Calculated properties

W(110) on a Sr-ended SrHfO3(101) substrate / r2SCAN+rVV10 / spacing: 2.40 Å
Pd(111) on a tetragonal zirconia-type ZrO2(001) substrate / r2SCAN+rVV10 / spacing: 1.94 Å